{"compound": "Sn3SbAs", "space_group": "R3m", "method": "r²SCAN+rVV10", "ρ [g/cc]": 6.76, "E_compound − E_competing phases [meV/atom]": 31, "cohesion energy [eV/atom]": 3.27, "N(EF) [per eV per atom]": 0.31}